First-principles data

Compound, Space group, Method, Result
trigonal CaZn2P2, P-3m1, hybrid DFT (HSE06), calculated smallest direct gap 1.93 eV; calculated band gap with SOC 1.51 eV
tetragonal Na2ZnTiO4, I-4, hybrid DFT (HSE06), calculated smallest direct gap 5.78 eV; calculated band gap with SOC 5.16 eV
La2Hf2O5Te2, I4/mmm, hybrid DFT (HSE06), calculated smallest direct gap 2.04 eV; calculated band gap with SOC 1.73 eV; calculated minimum direct band gap with spin-orbit coupling 1.73 eV
AgPb2US5, Cmc21, hybrid DFT (HSE06), calculated smallest direct gap 1.64 eV
trigonal Li3LaP2, P-3m1, hybrid DFT (HSE06), calculated smallest direct gap 1.45 eV; calculated band gap with SOC 1.01 eV
triclinic AmCl4, P-1, hybrid DFT (HSE06), calculated smallest direct gap 2.75 eV
monoclinic NaAuS3, C2/c, hybrid DFT (HSE06), calculated smallest direct gap 2.73 eV; calculated band gap with SOC 2.32 eV; calculated minimum direct band gap with spin-orbit coupling 2.70 eV
orthorhombic Y2PdO4, Pbca, hybrid DFT (HSE06), calculated smallest direct gap 2.03 eV; calculated band gap with SOC 1.89 eV
trigonal Mo3Se4S2, P3m1, GW (G0W0 from r²SCAN), calculated smallest direct gap 1.05 eV; Z_VBM 0.74; Z_CBM 0.73; calculated band gap with SOC 0.91 eV; calculated minimum direct band gap with spin-orbit coupling 0.98 eV
orthorhombic KHCO2 (potassium formate), Cmcm, DFT (r2SCAN), calculated smallest direct gap 4.79 eV
MgMn5Ti(PO4)6, P1, hybrid DFT (HSE06), calculated smallest direct gap 1.67 eV
rhombohedral CsLiIn2Cl8, R-3, hybrid DFT (HSE06), calculated smallest direct gap 5.00 eV; calculated band gap with SOC 4.96 eV